the gas-phase dissociative ionization e⁻ + SiI(NMe2) → SiI + NMe2⁺ (rearranged) + 2 e⁻ by B2GP-PLYP-D3(BJ)//ωB97X-D3(BJ) (remark: not checked against measurements) -> thermochemical threshold energy at 0 K 9.66 eV